titanium-doped Hf0.5Zr0.5O2, monoclinic P21/c polymorph, 6.25% cation-site doping, polar-phase (111) in-plane lattice, ε∥ = +1%, this phase in its lowest-energy epitaxial orientation, single quasirandom Hf15Zr15Ti2O64 supercell by DFT (LDA) (remark: not checked against measurements) -> mean static dielectric constant at fixed strain 20.8, static ε^S33 in the film frame, long axis at ~55° and twofold axis at ~55° to the film normal, normal within the obtuse monoclinic angle 22.1, average high-frequency dielectric constant ε∞ 5.48, ε_min^S (static, smallest principal value) 17.6, middle eigenvalue of the static dielectric tensor at fixed strain 21.7, largest eigenvalue of the static dielectric tensor at fixed strain 23.1
Hf0.5Zr0.5O2:Ca (6.25 cat%) in the monoclinic P21/c phase with compensating V_O on 3.12% of sites, no applied stress, one SQS realization with cell contents Hf15Zr15Ca2O62 by DFT-r2SCAN -> mean static dielectric constant at fixed strain 18.5, ε_min^S (static, smallest principal value) 15.6, middle eigenvalue of the static dielectric tensor at fixed strain 19.4, largest eigenvalue of the static dielectric tensor at fixed strain 20.4
Pca2₁ Hf0.5Zr0.5O2 with 18.8% Cr on cation sites, compensated by vacancies on 4.69% of O sites, no applied stress, one SQS realization with cell contents Hf13Zr13Cr6O61 by DFT-PBEsol -> mean static dielectric constant at fixed strain 24.2, εa at fixed strain (static, long axis) 21.2, εb at fixed strain (static) 25.1, clamped static relative permittivity along the polar axis c 26.4
P42/nmc HfO2 containing 12.5 cation% W and compensating cation vacancies on 6.25% of the cation sites, no applied stress, one SQS realization with cell contents Hf26W4O64 by r²SCAN+rVV10 (remark: this method missed its lab check; the tetragonal cell is distorted, and is tetragonal only on average) -> mean static dielectric constant at fixed strain 27.2, ε_min^S (static, smallest principal value) 23.6, middle eigenvalue of the static dielectric tensor at fixed strain 28.2, largest eigenvalue of the static dielectric tensor at fixed strain 29.9
defective SrHfO3 in the perovskite structure with 1 O vacancy and 2 Hf-site Al per 8 f.u., lowest arrangement found, stress-free, space group Amm2, pseudocubic axes a ≤ b ≤ c, single domain at 0 K and fixed strain by DFT (LDA) (remark: the same calculation in r2SCAN+rVV10 missed its lab check) -> directionally averaged static relative permittivity εr 26.2, total (electronic + ionic) dielectric constant along a 24.9, static relative permittivity along the b axis 24.9, static permittivity parallel to the c axis 28.7
tetragonal (P42/nmc) HfO2 with Gd on 3.12% of the cation sites, Sc on 3.12% of the cation sites and compensating vacancies on 1.56% of the O sites, stress-free, one quasi-random Hf30GdScO63 cell by DFT-r2SCAN (remark: the same calculation in r2SCAN+rVV10 missed its lab check; the tetragonal cell is distorted, and is tetragonal only on average) -> mean static dielectric constant at fixed strain 34.0, ε_min^S (static, smallest principal value) 19.1, middle eigenvalue of the static dielectric tensor at fixed strain 35.8, largest eigenvalue of the static dielectric tensor at fixed strain 47.1
silicon-doped ZrO2, monoclinic P21/c polymorph, 6.25% cation-site doping, polar-phase (111) in-plane lattice, ε∥ = +1%, this phase in its lowest-energy epitaxial orientation, single quasirandom Zr30Si2O64 supercell by DFT-PBEsol (remark: not checked against measurements; the monoclinic phase is strongly distorted) -> mean static dielectric constant at fixed strain 30.4, static relative permittivity perpendicular to the film, strain fixed, long axis ~55° and twofold axis ~55° from the normal, normal in its acute angle 23.8, average high-frequency dielectric constant ε∞ 5.18, ε_min^S (static, smallest principal value) 19.4, middle eigenvalue of the static dielectric tensor at fixed strain 26.9, largest eigenvalue of the static dielectric tensor at fixed strain 44.9
polar orthorhombic (Pca21) ZrO2 with Y on 12.5% of the cation sites, Ti on 6.25% of the cation sites and compensating vacancies on 3.12% of the O sites, stress-free, one quasi-random Zr26Y4Ti2O62 cell by DFT-PBEsol (remark: the polar phase is strongly distorted) -> mean static dielectric constant at fixed strain 28.6, εa at fixed strain (static, long axis) 23.5, εb at fixed strain (static) 29.7, clamped static relative permittivity along the polar axis c 32.7
perovskite-type SrTiO3, (001) film clamped to the lattice of LaNiO3, space group I4cm, pseudocubic axes a ≤ b, single domain at 0 K and fixed strain by r²SCAN+rVV10 with PBEsol's Born charges and ε∞ (remark: this method missed its lab check; the cell is polar, so this may be a frozen ferroelectric's response; omits the quantum motion that keeps real SrTiO3 non-polar) -> directionally averaged static relative permittivity εr 76.3, through-thickness static relative permittivity 48.4, total (electronic + ionic) dielectric constant along a 90.2, static relative permittivity along the b axis 90.2, static permittivity parallel to the c axis 48.4
perovskite SrSnO3, (001) film at -1% biaxial strain, space group P21/m, pseudocubic axes a ≤ b, single domain at 0 K and fixed strain by DFT (LDA) (remark: not checked against measurements) -> directionally averaged static relative permittivity εr 15.5, through-thickness static relative permittivity 16.1, total (electronic + ionic) dielectric constant along a 14.6, static relative permittivity along the b axis 15.8, static permittivity parallel to the c axis 16.2
Pca2₁ Hf0.5Zr0.5O2 with 6.25% Y on cation sites, compensated by vacancies on 1.56% of O sites, no applied stress, one SQS realization with cell contents Hf15Zr15Y2O63 by r²SCAN+rVV10 -> mean static dielectric constant at fixed strain 22.9, εa at fixed strain (static, long axis) 19.8, εb at fixed strain (static) 24.0, clamped static relative permittivity along the polar axis c 24.7
tetragonal (P42/nmc) ZrO2 with Fe on 18.8% of the cation sites and compensating vacancies on 4.69% of the O sites, stress-free, one quasi-random Zr26Fe6O61 cell by DFT-HSE06 (remark: the same calculation in r2SCAN+rVV10 missed its lab check; the tetragonal cell is distorted, and is tetragonal only on average) -> mean static dielectric constant at fixed strain 33.9, ε_min^S (static, smallest principal value) 24.7, middle eigenvalue of the static dielectric tensor at fixed strain 34.7, largest eigenvalue of the static dielectric tensor at fixed strain 42.3
TiO2 in the rutile structure with Al on 2 of the Ti sites and 1 O site left vacant in 8 formula units, most stable candidate in the search, +2% biaxially strained (001) layer with Cm symmetry, rutile prototype axes with b ≥ a, monodomain at 0 K with no strain relaxation by r²SCAN+rVV10 with PBEsol's Born charges and ε∞ (remark: this method missed its lab check; undoped rutile TiO2 comes out much too soft) -> directionally averaged static relative permittivity εr 43.6, through-thickness static relative permittivity 74.0, total (electronic + ionic) dielectric constant along a 28.4, static relative permittivity along the b axis 28.4, static permittivity parallel to the c axis 74.0
Gd-doped tetragonal (P42/nmc) HfO2 with Gd on 12.5% of cation sites and compensating vacancies on 3.12% of O sites, no applied stress, one SQS realization with cell contents Hf28Gd4O62 by DFT-r2SCAN (remark: the same calculation in r2SCAN+rVV10 missed its lab check; the tetragonal cell is distorted, and is tetragonal only on average; the cell is held, and may deform if free) -> mean static dielectric constant at fixed strain 30.5, ε_min^S (static, smallest principal value) 27.8, middle eigenvalue of the static dielectric tensor at fixed strain 28.7, largest eigenvalue of the static dielectric tensor at fixed strain 35.0
cerium-doped ZrO2, monoclinic P21/c polymorph, 6.25% cation-site doping, no applied stress, one SQS realization with cell contents Zr30Ce2O64 by DFT-r2SCAN -> mean static dielectric constant at fixed strain 20.9, ε_min^S (static, smallest principal value) 17.5, middle eigenvalue of the static dielectric tensor at fixed strain 21.8, largest eigenvalue of the static dielectric tensor at fixed strain 23.5
rutile-structured TiO2, P42/mnm film in (001) orientation, strained toward SnO2 by 25% of the lattice mismatch, ideal rutile axes labeled so that a ≤ b, one domain, fixed lattice vectors, T = 0 K by DFT (LDA) (remark: the same calculation in r2SCAN+rVV10 missed its lab check; undoped rutile TiO2 comes out much too soft) -> directionally averaged static relative permittivity εr 353, through-thickness static relative permittivity 499, total (electronic + ionic) dielectric constant along a 280, static relative permittivity along the b axis 280, static permittivity parallel to the c axis 499